Simulation summary

* monoclinic Sc4GeSe2P (P2/m): DFT-r2SCAN average of the 6 shortest interatomic distances from the P site 2.651 Å